compound & symmetry & system & theory & remark & result \\
\hline
AlGa2P2As & P-3m1, #164 & under 6 GPa pressure & DFT-HSE06 & - & calculated band gap 0.00 eV \\
GaZn3Sr & I4mm, #107 & - & DFT-HSE06 & without LO-TO splitting & highest zone-center phonon 176 cm-1 \\
Cd2Pb2SSe3 & Pm, #6 & - & PET-MAD-S 1.6 (machine-learned potential) & - & volume 25.4 Å³/atom \\
VHfS2Te2 & P-6m2, #187 & - & PBEsol+DMFT & - & calculated band gap 0.00 eV \\
NaLaOTe & P4/nmm, #129 & - & BEEF-vdW & without LO-TO splitting & highest zone-center phonon 409 cm-1 \\
HfZrCu2 & P4mm & - & DFT-PBEsol & - & volume 16.6 Å³/atom \\
TiCsO6I & P312, #149 & -3% biaxial (0001) strain at constant perpendicular cell length & DFT-r2SCAN & - & mean distance to the nearest neighbour 2.004 Å; shortest distance from Ti to its first shell of neighbours 1.946 Å; longest distance from Ti to its first shell of neighbours 1.946 Å \\
Sb4Se3 & R-3m, #166 & uniaxial strain ε = +1% along [1-100] & rVV10 & - & volume 29.7 Å³/atom \\
RhMo7 & P4/mmm, #123 & - & DFT-PBEsol & - & formation energy 0.07 eV/atom \\
GaRhZr4 & I422, #97 & - & HSE12s & - & calculated band gap 0.00 eV \\
MgLaNO & Pmc21 & - & DFT-r2SCAN & - & lattice constant a 3.980 Å; lattice constant b 6.029 Å; lattice constant c 5.466 Å; density 4.893 g/cm³; mean distance to the nearest neighbour 2.122 Å \\
RhPtLa2P2 & P-6m2, #187 & - & optB86b-vdW & - & volume 20.7 Å³/atom \\
SnSiC & P-3m1, #164 & uniaxial strain ε = +1.5% along [1-100] & SOGGA & - & volume 17.6 Å³/atom \\
YAuSSe & Cmm2 & - & MACE-MPA-0 (machine-learned potential) & without LO-TO splitting & highest zone-center phonon 284 cm-1 \\
AlAgTi6 & P-6m2, #187 & - & DFT-r2SCAN & - & formation energy -0.08 eV/atom \\
Cd2ZrN2 & P-3m1 & - & SG4 & - & lowest optical phonon at the zone centre (negative if imaginary) 60.51 cm⁻¹ \\
RuSrP & P4/nmm, #129 & - & DFT-HSE06 & - & calculated band gap 0.00 eV \\
fluorite-type PtAl2 & Fm-3m & - & vdW-DF-cx & without LO-TO splitting & highest zone-center phonon 298 cm-1 \\
Cs3FBr2 & P-3m1 & - & BLYP & - & formation energy -2.14 eV/atom \\
Pt5Zr & Cmmm, #65 & - & DFT-r2SCAN & without LO-TO splitting & highest zone-center phonon 203 cm-1 \\
AgCoTe4 & P2/m, #10 & - & HISS & - & volume 25.8 Å³/atom \\
Mo5TiSb2 & P-4m2, #115 & in the TiV5Sb2 lattice & DFT-r2SCAN & - & mean distance to the nearest neighbour 2.545 Å; mean distance from the Mo site to its 14 nearest neighbours 2.879 Å \\
AlCd2AgS4 & I-42m, #121 & - & DFT-PBEsol & doubtful & static dielectric constant 9.2 \\
B3P2Bi & P3m1, #156 & - & DFT-PBEsol & - & density of states within about 0.4 eV of the Fermi level 0.098 states/eV per atom; shear modulus (Hill average) 92.77 GPa; Young's modulus (Hill average) 224.2 GPa; elastic constant C11 255.9 GPa; elastic constant C12 70.29 GPa; elastic constant C13 48.35 GPa \\